DFT results

With DFT (LDA), we obtain for the potassium calcium cobalt hydride KCaCoH₆ (F4̄3m, no. 216) a calculated minimum direct energy gap of 1.734 eV.